Computed values

Crystal  Symmetry  System  Functional  M_tot(with vacancy) − M_tot(pristine) [μ_B]
Fe2Zr4N  Fd-3m, No. 227  neutral vacant N site  r2SCAN meta-GGA  0.33
double perovskite WNiBa2O6  -  neutral vacant O site  r2SCAN meta-GGA  0.00